Calculated properties

crystal & case & theory & remark & Hirshfeld moment on Ta [Bohr magnetons] & net spin moment [Bohr magnetons] \\
\hline
1T-TiS$_{2}$ monolayer, free-standing, with one top-side S point vacancy and one Ta atom & where it lands from below & r²SCAN+rVV10 & the spin state depends on the k-mesh; the atom pulls one of the sheet's from its place & 0.02 & 0.89 \\